Calculated properties

wurtzite GaN (P63mc), As on Ga's site, net spin 0 μB at charge +2 and 1 μB at charge +1 / r2SCAN + one-dimensional multiphonon theory with HSE06 coupling (remark: one charge is never the lowest (negative U); from an extrapolated curve; near or past the s-wave limit, so it only shows fast capture; such values missed their lab check badly, and real capture can be far faster) / σ_n (direct multiphonon, 300 K, q = +2): 5.1e-15 cm²
rutile O2Ti (P42/mnm, #136), substitutional Ag impurity at the Ti site (Ag_Ti), μ_tot(q = -2) = 1 μB, μ_tot(q = -3) = 0 μB / HSE06 + one-dimensional multiphonon theory (remark: depends on the cell's size; such values missed their lab check badly, and real capture can be far faster) / σ_n (direct multiphonon, 300 K, q = -2): 3.1e-17 cm² / σ_n (direct multiphonon, 150 K, q = -2): 2.2e-17 cm² / σ_n (direct multiphonon, 450 K, q = -2): 5.2e-17 cm² / electron capture coefficient C_n at 300 K by direct multiphonon capture, initial charge state -2: 3.9e-10 cm³/s / local Arrhenius activation energy of the electron-capture cross-section σ_n at about 300 K, trap charge -2 before capture: 0.03 eV
baddeleyite (O2Zr), substitutional Hg impurity at the Zr site (Hg_Zr), total magnetic moment 0 μB for q = 0 and 1 μB for q = -1, metastable configuration at q = -1 / HSE06 + one-dimensional multiphonon theory (remark: one charge is never the lowest (negative U); near or past the s-wave limit, so it only shows fast capture; such values missed their lab check badly, and real capture can be far faster) / σ_n (direct multiphonon, 300 K, q = 0): 5.5e-14 cm² / σ_n (direct multiphonon, 150 K, q = 0): 8.8e-14 cm² / σ_n (direct multiphonon, 450 K, q = 0): 3.9e-14 cm² / electron capture coefficient C_n at 300 K by direct multiphonon capture, initial charge state 0: 3.7e-07 cm³/s / local Arrhenius activation energy of the electron-capture cross-section σ_n at about 300 K, trap charge 0 before capture: -0.02 eV
4H-CSi (P63mc, #186), substitutional S impurity at the Si site (S_Si), Si k-site, spin moment 0 μB at q = 0, 1 μB at q = -1, not the ground-state structure at q = 0 but a metastable one / HISS + one-dimensional multiphonon theory with HSE06 coupling (remark: such values missed their lab check badly, and real capture can be far faster) / σ_n (direct multiphonon, 300 K, q = 0): 1.4e-14 cm²
wurtzite AlN, N antisite on the Al site (N_Al), total magnetic moment 1 μB for q = +3 and 0 μB for q = +2, metastable configuration at q = +2 / HSE06 + one-dimensional multiphonon theory (remark: the repulsion is overstated; such values missed their lab check badly, and real capture can be far faster) / direct multiphonon hole capture cross-section at 300 K, charge state +2: 5.3e-21 cm² / direct multiphonon hole capture cross-section at 150 K, charge state +2: 1.3e-22 cm² / direct multiphonon hole capture cross-section at 450 K, charge state +2: 3e-20 cm² / hole trapping coefficient at 300 K via direct multiphonon emission, trap charge state +2 prior to capture: 4.9e-14 cm³/s / activation energy of the hole capture cross section near 300 K for charge state +2: 0.12 eV
diamond cubic Si, substitutional Re (Re_Si), μ_tot(q = +1) = 2 μB, μ_tot(q = 0) = 1 μB / DD-r2SCAN + one-dimensional multiphonon theory with HSE06 coupling (remark: other routes probably dominate; such values missed their lab check badly, and real capture can be far faster) / direct multiphonon hole capture cross-section at 300 K, charge state 0: 6.5e-21 cm²
ordered Hf0.5Zr0.5O2 (Pc, #7), substitutional Co impurity at the Hf site (Co_Hf), total magnetic moment 2 μB for q = +1 and 3 μB for q = 0, metastable configuration at q = 0 / r2SCAN + one-dimensional multiphonon theory with HSE06 coupling (remark: the same atoms are lower as another defect; a lower electronic state was found; the host also self-traps holes; from an extrapolated curve; such values missed their lab check badly, and real capture can be far faster) / direct multiphonon hole capture cross-section at 300 K, charge state 0: 1.1e-15 cm²
alpha-Al2O3 (R-3c), Cr on Al's site, net spin 2 μB at charge +1 and 3 μB at charge 0 / HSE06 + one-dimensional multiphonon theory (remark: such values missed their lab check badly, and real capture can be far faster) / direct multiphonon hole capture cross-section at 300 K, charge state 0: 1.3e-16 cm² / direct multiphonon hole capture cross-section at 150 K, charge state 0: 1.8e-16 cm² / direct multiphonon hole capture cross-section at 450 K, charge state 0: 1.1e-16 cm² / hole trapping coefficient at 300 K via direct multiphonon emission, trap charge state 0 prior to capture: 1.1e-09 cm³/s / activation energy of the hole capture cross section near 300 K for charge state 0: -0.01 eV
beta-N4Si3, substitutional Pt impurity at the Si site (Pt_Si), μ_tot(q = +1) = 1 μB, μ_tot(q = 0) = 0 μB / r2SCAN + one-dimensional multiphonon theory with HSE06 coupling (remark: depends on where the coupling is taken; such values missed their lab check badly, and real capture can be far faster) / direct multiphonon hole capture cross-section at 300 K, charge state 0: 1.7e-15 cm²
zincblende AsGa (F-43m, #216), Ir interstitial defect (Ir_i), μ_tot(q = +2) = 1 μB, μ_tot(q = +1) = 2 μB / r2SCAN + one-dimensional multiphonon theory with HSE06 coupling (remark: the spin is unsure; from an extrapolated curve; such values missed their lab check badly, and real capture can be far faster) / direct multiphonon hole capture cross-section at 300 K, charge state +1: 2e-15 cm²
monoclinic HfO2 (P21/c, #14), H-N pair (H_i–N_i), total magnetic moment 1 μB for q = +1 and 0 μB for q = 0, metastable configuration at q = 0 / DD-r2SCAN + one-dimensional multiphonon theory with HSE06 coupling (remark: one charge is never the lowest (negative U); the host also self-traps holes; from an extrapolated curve; near or past the s-wave limit, so it only shows fast capture; depends on where the coupling is taken; such values missed their lab check badly, and real capture can be far faster) / direct multiphonon hole capture cross-section at 300 K, charge state 0: 2.5e-17 cm²
InGaZnO4 (P2/m), interstitial H next to interstitial O, with its cations ordered, net spin 1 μB at charge +2 and 0 μB at charge +1, in a metastable form at charge +1 / DD-r2SCAN + one-dimensional multiphonon theory with HSE06 coupling (remark: the pair isn't bound at some charges; one vibration describes it poorly; other routes probably dominate; such values missed their lab check badly, and real capture can be far faster) / σ_n (direct multiphonon, 300 K, q = +2): 3.6e-23 cm²
zircon-type HfO4Si, H interstitial defect (H_i), μ_tot(q = +1) = 0 μB, μ_tot(q = 0) = 1 μB / DD-r2SCAN + one-dimensional multiphonon theory with HSE06 coupling (remark: one charge is never the lowest (negative U); the carrier changes its orbital on the way; one vibration describes it poorly; from an extrapolated curve; other routes probably dominate; such values missed their lab check badly, and real capture can be far faster) / σ_n (direct multiphonon, 300 K, q = +1): 4.7e-19 cm²
alpha-quartz O2Si (P3221, #154), Mg-H pair (Mg_Si–H_i), total magnetic moment 0 μB for q = +1 and 1 μB for q = 0, metastable configuration at q = 0 / DD-r2SCAN + one-dimensional multiphonon theory with HSE06 coupling (remark: it has rearranged away from the named sites; a lower electronic state was found; one vibration describes it poorly; from an extrapolated curve; other routes probably dominate; such values missed their lab check badly, and real capture can be far faster) / σ_n (direct multiphonon, 300 K, q = +1): 1.6e-16 cm²
rocksalt MgO, substitutional S impurity at the O site (S_O), μ_tot(q = +1) = 1 μB, μ_tot(q = 0) = 0 μB / HISS + one-dimensional multiphonon theory with HSE06 coupling (remark: the carrier changes its orbital on the way; from an extrapolated curve; such values missed their lab check badly, and real capture can be far faster) / direct multiphonon hole capture cross-section at 300 K, charge state 0: 1.6e-14 cm²
zinc-blende InP (F-43m), vacancy of P, net spin 1 μB at charge +2 and 0 μB at charge +1 / HISS + one-dimensional multiphonon theory with HSE06 coupling (remark: one charge is never the lowest (negative U); one vibration describes it poorly; such values missed their lab check badly, and real capture can be far faster) / direct multiphonon hole capture cross-section at 300 K, charge state +1: 3e-17 cm²